Computed values

Calculations on O interstitial near the amorphous HfO$_2$/amorphous InGa$_3$Zn$_2$O$_8$ interface (1.0 Å into the amorphous InGa3Zn2O8 from interface 2, bonded to 1 Hf + 1 In + 2 O at charge +2, bonded to 2 Hf + 1 In at charge -2) with HISS (remark: one site in one model; shallow levels aren't counted; the defect moves or rebonds away from this site) yield a q(E$_F$ = E$_{VBM}$), a-InGa$_3$Zn$_2$O$_8$ of 2 e and a stable charge state at the CBM of amorphous InGa$_3$Zn$_2$O$_8$ of -2 e.

With hybrid DFT (HSE06), we obtain for O interstitial near the amorphous Al$_2$O$_3$/amorphous InGa$_3$Zn$_2$O$_8$ interface (3.6 Å into the amorphous Al2O3 from interface 1, bonded to 1 Al + 1 O at charge +1, bonded to 4 Al at charge -2) (remark: one site in one model; shallow levels aren't counted) a q(E$_F$ = E$_{VBM}$), a-InGa$_3$Zn$_2$O$_8$ of 1 e and a stable charge state at the CBM of amorphous InGa$_3$Zn$_2$O$_8$ of -2 e.